Calculated properties

When Eu(SH)Br in P6<sub>3</sub>mc is calculated with r2SCAN+rVV10, the electric field gradient V<sub>zz</sub> at Br is -3.62 ×10²¹ V/m², the electric field gradient asymmetry η at the bromine nucleus is 0.00, the Br quadrupolar coupling magnitude is 27.0 MHz and the highest Br NQR frequency is 13.5 MHz.

We ran r2SCAN+rVV10 on AgPdTe3 in P-1 and found that its 5p orbital population per Te atom (occupied states) is 4.2 and its centre of gravity of the occupied Te 5p states with respect to the Fermi energy is -3.19 eV.

When the tantalum manganese boride Ta<sub>3</sub>MnB<sub>7</sub> in Cmcm is calculated with r2SCAN meta-GGA, the bulk elastic modulus is 313 GPa.

When ZnSc5Se4 in I4/m is calculated with r2SCAN meta-GGA, the imaginary part of the interband dielectric function at 3 eV is 6.0 and the imaginary part of the interband dielectric function at 5 eV is 7.0.

When intermetallic Sr<sub>2</sub>MgSn<sub>2</sub> in C2/m is calculated with r2SCAN meta-GGA, the minimum Mg–Sn interatomic distance is 2.95 Å and the minimum Sr–Sn interatomic distance is 3.44 Å.

We ran r2SCAN+rVV10 on LiC<sub>5</sub>H<sub>3</sub>O<sub>4</sub>N<sub>2</sub>·H<sub>2</sub>O in P1 and found that its bulk-to-shear modulus ratio is 2.29, its longitudinal wave velocity is 5.00 km/s, its transverse wave speed c<sub>T</sub> is 2.63 km/s, its average sound velocity is 2.94 km/s, its Debye characteristic temperature is 419 K and its amorphous limit of the lattice thermal conductivity is 1.3 W m⁻¹ K⁻¹.

We ran r2SCAN meta-GGA on Bi<sub>2</sub>ScO<sub>4</sub>I in P4/mmm and found that its m<sub>e</sub>* is 0.24 m_0.

We ran r2SCAN meta-GGA on Y8RhPd2 in C2/m and found that its asymptotic Curie temperature is 35 K.